Calculated properties

[r2SCAN] rutile SnO2 [P42/mnm], Ca on Sn's site, charge -2 (remark: such values missed their lab check): O 1s BE(defective) − BE(pristine), initial state only, 4-atom mean for the lower-valued of 2 kinds of site at 2.2 Å from the defect centre = -1.79 eV, oxygen 1s initial-state chemical shift in binding energy, referenced to the perfect lattice and averaged over the 2 atoms in the higher-valued of 2 distinct sets lying 2.2 Å from the centre of the defect = -1.62 eV, ΔE_B(O 1s) relative to the perfect crystal (initial state, mean of 4 atoms 3.6 Å from the defect centre) = -0.62 eV
[r2SCAN] InGaZnO₄ [#10], defect pair of the O vacancy and N at the O position (V_O–N_O), row-ordered Ga/Zn, charge state -1, at two O sites, one coordinated by 2 Ga (1.88–2.15 Å) and 2 Zn (1.97 Å), the other by 2 Ga (1.90 Å) and 2 Zn (1.99–2.34 Å) (remark: such values missed their lab check): initial-state O 1s BE shift vs. pristine bulk (one atom, 2.5 Å from defect center) = -0.32 eV, initial-state O 1s BE shift vs. pristine bulk (one atom, 2.6 Å from defect center) = -0.11 eV, initial-state O 1s BE shift vs. pristine bulk (one atom, 2.8 Å from defect center) = -0.82 eV, initial-state O 1s BE shift vs. pristine bulk (one atom, 2.9 Å from defect center) = -0.74 eV, initial-state O 1s BE shift vs. pristine bulk (one atom, 3.3 Å from defect center) = -0.26 eV, initial-state O 1s BE shift vs. pristine bulk (one atom, 3.4 Å from defect center) = -0.45 eV
[r2SCAN] beta-Ga2O3 [C2/m], Cl on O's site next to N on O's site, charge 0, on the O site with 3 Ga at 1.84 to 1.94 Å and the O site with 4 Ga at 1.87 to 2.07 Å (remark: such values missed their lab check): ΔE_B(O 1s) relative to the perfect crystal (initial state, mean of 2 atoms 2.4 Å from the defect centre) = -0.32 eV, ΔE_B(O 1s) relative to the perfect crystal (initial state, mean of 2 atoms 2.7 Å from the defect centre) = 0.01 eV, O 1s BE(defective) − BE(pristine), initial state only, 2-atom mean for the lower-valued of 2 kinds of site at 3.8 Å from the defect centre = -0.15 eV, oxygen 1s initial-state chemical shift in binding energy, referenced to the perfect lattice and averaged over the 2 atoms in the higher-valued of 2 distinct sets lying 3.8 Å from the centre of the defect = -0.08 eV, ΔE_B(O 1s) relative to the perfect crystal (initial state, mean of 2 atoms 3.9 Å from the defect centre) = 0.29 eV, initial-state O 1s BE shift vs. pristine bulk (one atom, 4.4 Å from defect center) = 0.22 eV
[r2SCAN] wurtzite ZnO [#186], defect pair of Li at the Zn position and Al at the Zn position (Li_Zn–Al_Zn), net charge 0 e (remark: such values missed their lab check): initial-state O 1s BE shift vs. pristine bulk (one atom, 1.1 Å from defect center) = -0.26 eV, initial-state O 1s BE shift vs. pristine bulk (one atom, 2.1 Å from defect center) = -0.69 eV, ΔE_B(O 1s) relative to the perfect crystal (initial state, mean of 2 atoms 2.4 Å from the defect centre) = 0.34 eV, ΔE_B(O 1s) relative to the perfect crystal (initial state, mean of 2 atoms 3.1 Å from the defect centre) = -0.74 eV, initial-state O 1s BE shift vs. pristine bulk (one atom, 3.3 Å from defect center) = 0.36 eV
[r2SCAN] low quartz (SiO₂), defect pair of S at the O position and B at the Si position (S_O–B_Si), net charge -1 e (remark: such values missed their lab check): O 1s BE shift vs. defect-free bulk in the initial-state approximation (single atom 3.8 Å from the defect centre, higher-valued of 2 environments at this distance) = -0.70 eV, initial-state O 1s BE shift vs. pristine bulk (one atom, 4.1 Å from defect center) = -0.70 eV
[r2SCAN] monoclinic ZrO₂ [#14], Pb at the Zr position (Pb_Zr), net charge -2 e (remark: such values missed their lab check): initial-state O 1s BE shift vs. pristine bulk (one atom, 3.6 Å from defect center) = -0.36 eV, initial-state O 1s BE shift vs. pristine bulk (one atom, 4.6 Å from defect center) = -0.58 eV
[r2SCAN] monoclinic HfO₂, native O interstitial (Oᵢ), charge state 0, at the O site coordinated by 3 Hf at 2.04–2.14 Å (remark: such values missed their lab check): initial-state O 1s BE shift vs. pristine bulk (one atom, 2.8 Å from defect center) = 0.02 eV, initial-state O 1s BE shift vs. pristine bulk (one atom, 2.9 Å from defect center) = -0.02 eV, initial-state O 1s BE shift vs. pristine bulk (one atom, 3.1 Å from defect center) = 0.06 eV, initial-state O 1s BE shift vs. pristine bulk (one atom, 3.6 Å from defect center) = -0.10 eV, initial-state O 1s BE shift vs. pristine bulk (one atom, 4.3 Å from defect center) = 0.13 eV
[r2SCAN] α-Al₂O₃, defect pair of N at the O position and F at the O position (N_O–F_O), net charge 0 e (remark: such values missed their lab check): initial-state O 1s BE shift vs. pristine bulk (one atom, 2.2 Å from defect center) = -0.15 eV, initial-state O 1s ΔBE referenced to the defect-free host (1 atom, distance to defect center 2.4 Å, algebraic minimum over 2 nonequivalent sites at that distance) = -0.17 eV, O 1s BE shift vs. defect-free bulk in the initial-state approximation (single atom 2.4 Å from the defect centre, higher-valued of 2 environments at this distance) = 0.08 eV, initial-state O 1s BE shift vs. pristine bulk (one atom, 2.9 Å from defect center) = 0.18 eV, initial-state O 1s BE shift vs. pristine bulk (one atom, 3.2 Å from defect center) = -0.13 eV, initial-state O 1s BE shift vs. pristine bulk (one atom, 3.4 Å from defect center) = 0.10 eV
[r2SCAN] wurtzite BeO [#186], defect pair of a H interstitial and a H interstitial (Hᵢ–Hᵢ), net charge 0 e (remark: such values missed their lab check): O 1s BE(defective) − BE(pristine), initial state only, 3-atom mean for the lower-valued of 2 kinds of site at 2.0 Å from the defect centre = -0.16 eV, oxygen 1s initial-state chemical shift in binding energy, referenced to the perfect lattice and averaged over the 3 atoms in the higher-valued of 2 distinct sets lying 2.0 Å from the centre of the defect = 0.04 eV
[r2SCAN] HfZrO₄ [#7], Zr vacancy (V_Zr), polar orthorhombic, layer-by-layer Hf/Zr ordering on (001), defect charge -2 (remark: such values missed their lab check): initial-state O 1s BE shift vs. pristine bulk (one atom, 3.2 Å from defect center) = -0.18 eV, initial-state O 1s ΔBE referenced to the defect-free host (1 atom, distance to defect center 3.6 Å, algebraic minimum over 2 nonequivalent sites at that distance) = -0.36 eV, O 1s BE shift vs. defect-free bulk in the initial-state approximation (single atom 3.6 Å from the defect centre, higher-valued of 2 environments at this distance) = -0.13 eV
[r2SCAN] rutile GeO₂ [#136], defect pair of F at the O position and As at the Ge position (F_O–As_Ge), net charge 0 e (remark: such values missed their lab check): ΔE_B(O 1s) relative to the perfect crystal (initial state, mean of 2 atoms 2.9 Å from the defect centre) = 0.02 eV, initial-state O 1s BE shift vs. pristine bulk (one atom, 3.0 Å from defect center) = 0.36 eV, ΔE_B(O 1s) relative to the perfect crystal (initial state, mean of 2 atoms 3.4 Å from the defect centre) = 0.05 eV, initial-state O 1s BE shift vs. pristine bulk (one atom, 3.5 Å from defect center) = -0.01 eV, initial-state O 1s BE shift vs. pristine bulk (one atom, 4.4 Å from defect center) = 0.34 eV
[r2SCAN] anatase TiO₂, F at the O position (F_O), net charge +1 e (remark: such values missed their lab check): ΔE_B(O 1s) relative to the perfect crystal (initial state, mean of 2 atoms 3.8 Å from the defect centre) = 0.32 eV, initial-state O 1s BE shift vs. pristine bulk (one atom, 4.1 Å from defect center) = 0.30 eV
[r2SCAN] bixbyite In₂O₃, defect pair of a native O interstitial and Si at the In position (Oᵢ–Si_In), charge state -1, at the In site coordinated by 6 O at 2.13–2.23 Å (remark: such values missed their lab check): initial-state O 1s BE shift vs. pristine bulk (one atom, 0.8 Å from defect center) = -0.76 eV, initial-state O 1s BE shift vs. pristine bulk (one atom, 1.9 Å from defect center) = -0.18 eV, initial-state O 1s ΔBE referenced to the defect-free host (1 atom, distance to defect center 2.0 Å, algebraic minimum over 2 nonequivalent sites at that distance) = -0.33 eV, O 1s BE shift vs. defect-free bulk in the initial-state approximation (single atom 2.0 Å from the defect centre, higher-valued of 2 environments at this distance) = 0.12 eV, initial-state O 1s BE shift vs. pristine bulk (one atom, 3.0 Å from defect center) = -0.26 eV, initial-state O 1s BE shift vs. pristine bulk (one atom, 3.1 Å from defect center) = -0.51 eV
[r2SCAN] rhombohedral perovskite LaAlO₃, defect pair of the O vacancy and the La vacancy (V_O–V_La), net charge -1 e (remark: such values missed their lab check): ΔE_B(O 1s) relative to the perfect crystal (initial state, mean of 2 atoms 2.4 Å from the defect centre) = -0.08 eV, ΔE_B(O 1s) relative to the perfect crystal (initial state, mean of 2 atoms 2.5 Å from the defect centre) = -0.06 eV, ΔE_B(O 1s) relative to the perfect crystal (initial state, mean of 2 atoms 3.0 Å from the defect centre) = -0.33 eV, ΔE_B(O 1s) relative to the perfect crystal (initial state, mean of 4 atoms 3.4 Å from the defect centre) = 0.14 eV, ΔE_B(O 1s) relative to the perfect crystal (initial state, mean of 2 atoms 3.5 Å from the defect centre) = -0.43 eV, ΔE_B(O 1s) relative to the perfect crystal (initial state, mean of 2 atoms 3.6 Å from the defect centre) = -0.41 eV